stannite Cu2ZnSiTe4 [I-42m, tetragonal]; HSE06 hybrid DFT; E_f -0.31 eV per atom
Ra2Hf2Si3O12 [P213]; r2SCAN meta-GGA; E_f -3.38 eV per atom